DFT results

substitutional N at the O site in low-density amorphous InGaZnO4 (ρ = 4.75 g/cm³), charge -1, as a nitride ion, with N bonded to Ga at 1.90 Å, Zn at 1.96 Å, Ga at 1.96 Å, In at 2.28 Å by r²SCAN (remark: a learned potential made the glass) => highest harmonic wavenumber of the defect with the host atoms frozen 636 cm^-1, atoms-in-molecules (AIM) charge on that nitrogen atom -1.60 e